DFT results

An In atom (bonded to 5 O at 2.03 to 2.31 Å) in indium gallium oxide (amorphous, 2 In per 1 Ga) (quenched sample no. 6, free of defects) was studied in r²SCAN (remark: such values missed their lab check, which had only other elements; a learned potential made the glass), where its ¹¹⁵In nuclear quadrupole coupling constant (C_Q) equals -310 MHz and its EFG asymmetry parameter η equals 0.63.

Within LAK on r2SCAN geometries, an In atom (bonded to 5 O; to 6 O without the defect; 2.51 Å from the defect) at an O vacancy (charge +2; the missing O was bonded to 2 In and 2 Zn; nearest metals Zn at 2.1 Å, Zn at 2.5 Å, In at 2.5 Å, Zn at 2.9 Å and In at 2.9 Å) in indium zinc oxide (amorphous, 1 In per 3 Zn) (remark: such values missed their lab check, which had only other elements; a learned potential made the glass; includes a lasting rearrangement of the glass) is found to have a ¹¹⁵In nuclear quadrupole coupling constant (C_Q) of -218 MHz.

Within HSE06 on r2SCAN geometries, an In atom (bonded to 6 O; to 5 O without the defect; 2.81 Å from the defect) at an O vacancy (charge 0; the missing O was bonded to 4 In; nearest metals In at 1.7 Å, In at 2.4 Å, In at 2.5 Å, In at 2.8 Å and Zn at 3.7 Å) in amorphous In-Zn oxide (In:Zn = 2:1) (remark: such values missed their lab check, which had only other elements; a learned potential made the glass; includes a lasting rearrangement of the glass) is found to have a ¹¹⁵In nuclear quadrupole coupling constant (C_Q) of 349 MHz.

Within LAK on r2SCAN geometries, an In atom (bonded to 6 O; 3.44 Å from the defect) at interstitial H (charge -1; as H on metal; nearest metals In at 1.9 Å, In at 2.0 Å, Zn at 2.7 Å, In at 3.2 Å and In at 3.4 Å) in indium zinc oxide (amorphous, 5 In per 1 Zn) (remark: such values missed their lab check, which had only other elements; a learned potential made the glass; usually not the lowest form at this charge) is found to have a ¹¹⁵In nuclear quadrupole coupling constant (C_Q) of 163 MHz.

An In atom (bonded to 6 O; 2.96 Å from the defect) at interstitial H (charge -1; as a hydroxyl; nearest metals Zn at 2.2 Å, Zn at 2.4 Å, Zn at 2.5 Å, In at 3.0 Å and In at 3.1 Å) in amorphous indium gallium zinc oxide with an atomic ratio of In:Ga:Zn = 3:2:1 was studied in r²SCAN (remark: such values missed their lab check, which had only other elements; a learned potential made the glass; the structure isn't a minimum in HSE06; it may ionize in a larger cell; metals trap two of the electrons, and in HSE06 such forms are almost never as stable as charge +1; the sign means little, as η is near 1), where its ¹¹⁵In nuclear quadrupole coupling constant (C_Q) equals 219 MHz and its EFG asymmetry parameter η equals 0.90.